When diffusion of the interstitial H along the Σ7 (21-30) twin boundary in WC-type TaN is calculated with DFT (PBEsol) (remark: not checked against measurements), the segregation energy from the same defect in bulk TaN (negative if bound) is -1.32 eV.